{"formula": "anatase (titania)", "case": "vanadium on the Ti site, in its lowest form at each charge", "xc": "r2SCAN", "remark": "not checked against measurements", "lowest principal value of the elastic dipole (positive if it expands the crystal) (charge +1, Fermi level at the valence band top) [eV]": -3.7, "middle principal value of the elastic dipole (positive if it expands the crystal) (charge +1, Fermi level at the valence band top) [eV]": -3.5, "highest principal value of the elastic dipole (positive if it expands the crystal) (charge +1, Fermi level at the valence band top) [eV]": -1.1}
{"formula": "RhAl/Hf0.5Zr0.5O2/RhAl capacitor (polar Pca2_1 (001) film, (110) electrodes, short-circuited)", "case": "8 cation planes thick, ordered alloy, CsCl-type RhAl strained to fit the film, abrupt single-domain model, polarization counted from cubic fluorite, polarized from bottom to top, with one O moved from the film's outermost layer into the electrode at the bottom interface, one per 79 Å², neutral cell, planes counted from the interface that the polarization points away from", "xc": "r²SCAN+rVV10", "remark": "not checked against measurements; an electrode reconstructed", "out-of-plane polar cation-anion offset in cation plane 2 [Å]": 0.31, "out-of-plane polar cation-anion offset in cation plane 3 [Å]": 0.32, "out-of-plane polar cation-anion offset in cation plane 4 [Å]": 0.33, "out-of-plane polar cation-anion offset in cation plane 5 [Å]": 0.33, "out-of-plane polar cation-anion offset in cation plane 6 [Å]": 0.34, "out-of-plane polar cation-anion offset in cation plane 7 [Å]": 0.35}